First-principles data

1. 4H-SiC (P63mc), interstitial K: DD-RSH-CAM d_min(K–C), q = +1 2.18 Å